First-principles data

Compound  Symmetry  Method  Result  expt.
AlPO4  I4/m  HSE06  calculated band gap 7.24 eV  AlPO4 (phase not stated): optical gap 8.1 eV
MnPdGa4  P4_2/mmc  r2SCAN  formation energy -0.28 eV per atom  -